crystal & system & functional & remark & result \\
\hline
SiO$_2$ (amorphous, free surface OH: 1.4 nm⁻²) & etch step (*O)2SiF2 + Cl2(g) → (*O)SiClF2 + *OCl (Cl2 breaking the Si-O back bond; once the site has reacted with 1 HF), attack on the 1.61 Å bond of the Si with pre-reaction bonds to F (1.58, 1.58 Å) and O (1.59, 1.61 Å), in a cell of 1.45 nm² & r2SCAN+rVV10 & this method missed its lab check on barriers; a lower path may exist; one patch of a glass that a learned potential made; one site of one small amorphous model; other bonds change too; the surface is metastable, as it has a lower form & reaction barrier measured from the adsorbed initial state 2.81 eV; ΔE$_{TS}$ vs. isolated reactants 2.43 eV; back-reaction barrier 1.90 eV; ΔE‡_overall (maximum of E$_j$ − E$_i$ with state j after state i) 2.81 eV \\
(2×1)-reconstructed Ge(100) surface with each dimer atom capped by a single H & etch step (*Ge)2(*GeH)GeCl + HF(g) → (*Ge)2GeClF + *GeH2 (HF breaking the Ge-Ge dimer bond), periodic slab with a lateral area of 1.28 nm² & HSE06-D3(BJ)//r2SCAN+rVV10 & r2SCAN+rVV10 missed its lab check on barriers & reaction barrier measured from the adsorbed initial state 1.59 eV; ΔE$_{TS}$ vs. isolated reactants 1.27 eV; back-reaction barrier 1.56 eV \\
a-Si$_3$N$_4$ with 4.3 NH$_2$/nm² and 4.3 NH/nm² & etch step (*N)SiF3 + HCl(g) → *NH + SiClF3(g) (HCl breaking the last Si-N back bond; once the site has reacted with 2 HF), reaction site: Si, initial bonds to F: 1.57, 1.58 and 1.59 Å, to N: 1.68 Å, bond broken: 1.68 Å, cell area: 1.16 nm² & RPBE//r2SCAN+rVV10 & r2SCAN+rVV10 missed its lab check on barriers; a higher saddle may lie on the way; a proton is already shared or passed in the adsorbed state; its edge-sharing tetrahedra may be unusually reactive; one patch of a glass that a learned potential made; one site of one small amorphous model; the reference surface relaxed to a lower form; the surface is metastable, as it has a lower form & reaction barrier measured from the adsorbed initial state 3.22 eV \\
Si(111), with one H on each top Si atom & etch step Br2(g) → Br (on a further Si) + Br (on a further Si), with the surface's Si-Si parted, and Si-H formed (the first reaction of Br2 near the Ge-Si back bond of (*Si)GeBr3), 1.15 nm² cell & RPBE//r2SCAN+rVV10 & r2SCAN+rVV10 missed its lab check on barriers; another bond may react more easily & reaction barrier measured from the adsorbed initial state 1.02 eV; ΔE$_{TS}$ vs. isolated reactants 1.14 eV; back-reaction barrier 0.31 eV; ΔE‡_overall (maximum of E$_j$ − E$_i$ with state j after state i) 1.14 eV \\